DFT results

Compound  Space group  Theory  Magnetic moment [μ_B/atom]
Ti₅TaFe₆  Immm, no. 71  v2-sregTM  0.0